Computed values

r2SCAN+U+rVV10 gives F5 Mo1 (C2/m) an elastic shear modulus of 24 GPa and a tensile modulus of 58 GPa.

PBEsol gives Li1 Mg1 N8 Ti4 V2 (C222) an elastic shear modulus of 195 GPa and a tensile modulus of 472 GPa.

r2SCAN+rVV10 gives B2 Cl1 O4 Pr1 (P21) an elastic shear modulus of 39 GPa and a tensile modulus of 100 GPa.

r2SCAN+rVV10 predicts that Al1 As4 Ga1 Mg1 Sn1 (Pc) has an elastic shear modulus of 33 GPa and a tensile modulus of 84 GPa.